* Ni4Y7Sb3Te6 (space group P31m, No. 157): r2SCAN+rVV10 shear modulus 32 GPa, Young's modulus 80 GPa
* Ga2Rh3Li (space group P-3m1, No. 164): r2SCAN meta-GGA shear modulus 90 GPa, Young's modulus 232 GPa
* Re10Ta24BaGe4 (space group P4/mmm, No. 123): r2SCAN+rVV10 shear modulus 79 GPa, Young's modulus 207 GPa
* As4Se3S3 (space group Cm, No. 8): r2SCAN+rVV10 shear modulus 18 GPa, Young's modulus 44 GPa
* Pd3Ni3Mo2W (space group Pmmn, No. 59): r2SCAN meta-GGA shear modulus 99 GPa, Young's modulus 262 GPa
* MgCo3B2 (space group P6/mmm): r2SCAN meta-GGA shear modulus 126 GPa, Young's modulus 317 GPa
* Li3SbTe3 (space group Pna21, No. 33): r2SCAN meta-GGA shear modulus 8 GPa, Young's modulus 20 GPa
* Ba23GeSb8(BO3)8 (space group P3m1): r2SCAN meta-GGA shear modulus 25 GPa, Young's modulus 62 GPa